Computed values

Within PBEsol on HSE06 geometries, the H–Al complex (Hᵢ–Al_{Si}) in zircon-type HfSiO₄ (charge +1, spin 1/2, about C1 symmetry, nucleus: O with 1 Si at 1.63 Å and 2 Hf at 2.11 to 2.31 Å, 2.83 Å from the atom with the most spin) (remark: the sign means little, as η is near 1) is found to have a CQ(¹⁷O) of 2.35 MHz. The Y–C complex (Y_{Al}–C_{O}) in alpha-Al₂O₃ (charge -1, spin 1/2, about C1 symmetry, nucleus: O with 3 Al at 1.81 to 1.95 Å and 1 Y at 2.12 Å, 4.2 Å from the atom with the most spin) was studied in r2SCAN on HSE06 geometries, where its CQ(¹⁷O) equals 3.09 MHz and its Voronoi atomic spin population ρ equals 0.017 electrons. The Ta–Al complex (Ta_{Zr}–Al_{Zr}) in m-ZrO₂ (charge +1, spin 1/2, about C1 symmetry, nucleus: O with 3 Zr at 2.04 to 2.18 Å, 2.98 Å from the atom with the most spin) was studied in r2SCAN on HSE06 geometries (remark: a lower, rearranged state exists), where its CQ(¹⁷O) equals -0.96 MHz and its Voronoi atomic spin population ρ equals 0.025 electrons. The La–Ga complex (La_{Hf}–Ga_{Hf}) in HfZrO₄ [Pc] (polar orthorhombic phase, Hf and Zr in alternate (001) planes, charge -1, spin 1/2, about C1 symmetry, nucleus: O with 1 Ga at 1.93 Å, 1 O at 2.09 Å, 1 Zr at 2.13 Å and 1 La at 2.44 Å, 2.09 Å from the atom with the most spin) was studied in DD-PBE0 on HSE06 geometries (remark: this charge is never the stable one; the sign means little, as η is near 1), where its CQ(¹⁷O) equals 6.32 MHz. Within r2SCAN on HSE06 geometries, Hf on Y's site in cubic Y2O3 [Ia-3] (charge 0, spin 1/2, on the Y site with 6 O at a mean 2.28 Å, about C1 symmetry, nucleus: O with 4 Y at 2.22 to 2.29 Å, 2.24 Å from the atom with the most spin) is found to have a CQ(¹⁷O) of -0.91 MHz and a Voronoi atomic spin population ρ of 0.065 electrons. The vacancy–Al complex (v_{O}–Al_{Ge}) in quartz-type GeO₂ (charge 0, spin 1/2, about C1 symmetry, nucleus: O with 2 Ge at 1.74 to 1.78 Å, 1.78 Å from the atom with the most spin) was studied in r2SCAN on HSE06 geometries (remark: the sign means little, as η is near 1), where its CQ(¹⁷O) equals -6.42 MHz. N on O's site next to interstitial Li in α-quartz SiO2 [P3221] (charge +1, spin 1/2, about C1 symmetry, nucleus: O with 2 Si at 1.61 to 1.62 Å, 2.65 Å from the atom with the most spin) was studied in r2SCAN on HSE06 geometries, where its CQ(¹⁷O) equals -4.99 MHz and its Voronoi atomic spin population ρ equals 0.028 electrons. Within PBEsol on HSE06 geometries, Mg on Ti's site next to Mg on Ti's site in rutile TiO2 [P42/mnm] (charge -1, spin 1/2, about C1 symmetry, nucleus: O with 1 O at 1.32 Å, 1 Mg at 2.07 Å and 1 Ti at 2.16 Å, with the most spin) (remark: this charge is never the stable one; the sign means little, as η is near 1) is found to have a CQ(¹⁷O) of -13.8 MHz. The Ti–Ca complex (Ti_{Hf}–Ca_{Hf}) in monoclinic HfO₂ (charge -1, spin 1/2, about C1 symmetry, nucleus: O with 3 Hf at 2.05 to 2.13 Å, 2.73 Å from the atom with the most spin) was studied in PBEsol on HSE06 geometries (remark: this charge is never the stable one; the sign means little, as η is near 1), where its CQ(¹⁷O) equals 0.53 MHz. F on O's site in ZrSiO4 [I41/amd] (charge 0, spin 1/2, about Cs symmetry, nucleus: O with 1 Si at 1.62 Å and 2 Zr at 2.12 to 2.19 Å, 2.12 Å from the atom with the most spin) was studied in r2SCAN on HSE06 geometries (remark: this charge is never the stable one), where its CQ(¹⁷O) equals -2.24 MHz and its Voronoi atomic spin population ρ equals 0.031 electrons. The Li–Ag complex (Liᵢ–Ag_{Zn}) in wurtzite ZnO [P6₃mc] (charge +1, spin 1/2, about Cs symmetry, nucleus: O with 3 Zn at 1.96 to 2.03 Å and 1 Ag at 2.04 Å, 2.04 Å from the atom with the most spin) was studied in r2SCAN on HSE06 geometries, where its CQ(¹⁷O) equals -1.80 MHz and its Voronoi atomic spin population ρ equals 0.148 electrons.